Task: estimate the PBEsol+SOC result for a platinum-for-aluminum substitution (site 4 of 4) in kyanite (Al2O5Si) (1 out of 8).
Answer: net spin moment of the cell 0.985 μB, largest spin moment on one atom 0.597 μB and largest orbital moment on one atom, in size 0.241 μB

Task: estimate the GAM result for a (100)-oriented surface of Cd5Se4Te [I-4] (t_film = 9.7 Å).
Answer: electron affinity 4.39 eV

Q: What does GGA-PBEsol give for the (11-20) surface of RbGdO2 [R-3m] (5.3 Å film)?
A: The net moment is 1.75 μB/atom.

Q: What does SevenNet-0 (machine-learned potential) give for a sulfur-for-selenium substitution in Se2Y3 [P-3m1] (1 out of 14)?
A: The substitution energy is -0.43 eV.

Task: estimate the SCAN+rVV10 result for a hydrogen-for-oxygen substitution (1-fold site) in F3O4PSn3 [P1] (1 out of 12) (remark: doubtful: it includes the strain energy of another functional's geometry).
Answer: substitution energy 5.55 eV

Q: What does r2SCAN+SOC give for a neutral aluminum-on-silicon antisite defect in Al6RuSi2 [P31m] (relative to the pure elements, supercell of 27 atoms)?
A: The defect formation energy is 0.42 eV.

Task: estimate the GGA-PBEsol result for Na2SSe [P63mc].
Answer: theoretical band gap 0.74 eV

Task: estimate the rVV10 result for an ultrathin sheet of S6TiZr2 [C2/m] (1L).
Answer: energy of formation -1.51 eV/atom

Task: estimate the GAM result for O6Pb2SnTi [P4/mmm].
Answer: elastic constant C44 87.46 GPa, highest zone-centre vibration of the computed cell 708.2 cm⁻¹, Poisson's ratio (Hill average) 0.273, longitudinal speed of sound in a polycrystal 5.533 km/s, transverse speed of sound in a polycrystal 3.092 km/s and elastic Debye temperature 430.1 K

Q: What does r²SCAN give for a thallium-for-aluminum substitution in Ag7Al [Fm-3m] (1 out of 4) (remark: doubtful)?
A: The density of states within about 0.4 eV of the Fermi level is 0.234 states/eV per atom.

Task: estimate the r²SCAN result for a bismuth-for-germanium substitution (next to 3 Hf and 6 Ru) in GeHfRu [Cc] (1 out of 12).
Answer: substitution energy 2.31 eV

Task: estimate the HSE result for a (110)-oriented surface of AgAuZr2 [P4mm] (t_film = 9.8 Å).
Answer: work function 4.24 eV

Q: What does PBEsol+D3 give for a (100)-oriented surface of Al3As5B2 [Imm2] (t_film = 7.4 Å)?
A: The electron affinity is 4.62 eV.

Q: What does PET-MAD-S 1.6 (machine-learned potential) give for a neutral titanium monovacancy in NTi3 [R-3c] (32-atom supercell, Ti-rich conditions)?
A: The defect formation energy is 3.51 eV.

Task: estimate the HISS result for the (10-11) surface of ThSi2 [P6/mmm] (10.7 Å film) (remark: doubtful).
Answer: density of states within about 0.2 eV of the Fermi level 0.468 states/eV per atom

Task: estimate the r2SCAN+rVV10 result for Cl2CrF4La [I4/mmm].
Answer: energy of formation -3.16 eV/atom

Task: estimate the r2SCAN-L result for a mercury-for-gallium substitution in GaPtSr [P63/mmc] (1 out of 8) (remark: doubtful: it includes the strain energy of another functional's geometry).
Answer: substitution energy 0.64 eV

Q: What does GGA-PBEsol give for hexagonal Gd2O3 [P-3m1]?
A: The net moment is 2.80 μB/atom.

Task: estimate the r²SCAN result for the (110) surface of Ca4ZnAl [P4/mmm] (13.0 Å film).
Answer: work function 3.02 eV

Q: What does HSE give for a thin film exposing the (111) face of Pd3V (~11 Å thick, outermost Pd replaced by Pt)?
A: The theoretical band gap is 0.00 eV.

Task: estimate the r2SCAN+rVV10 result for a chlorine-for-tellurium substitution (site 2 of 4) in STeW [Cm] (dopant: Cl, 12.5%).
Answer: lattice constant a 27.65 Å, lattice constant b 3.315 Å, lattice constant c 5.747 Å, mean distance from the doped site to its 3 nearest neighbours 2.525 Å and change in volume per atom -2.075 %

Q: What does r²SCAN give for Si7C3Ge4 [Cm]?
A: The density of states within about 0.4 eV of the Fermi level is 0.073 states/eV per atom.

Q: What does PET-MAD-S 1.6 (machine-learned potential) give for a (0001)-oriented surface of Au4In2Sb [R-3m] (t_film = 13.2 Å)?
A: The surface energy is 0.99 J/m2.

Q: What does GGA-PBEsol give for a (100)-oriented surface of Co3NiPt4 [I4/mmm] (t_film = 9.4 Å)?
A: The work function is 5.27 eV.